DFT results

At the r2SCAN+rVV10 level, the reaction GeCl2(g) → GeCl2* (addition to dangling bonds; the Ge atom bridges the two sites) at neighbouring atoms of two dimers in one row (bare Ge and bare Ge) on clean silicon (001) surface with a 2×1 reconstruction (2.36 nm² cell) (remark: this method missed its lab check on barriers; a state with two lone dangling bonds may have a lower, spin-polarized form; no saddle was found) shows an activation barrier from the start of the path of 0.00 eV.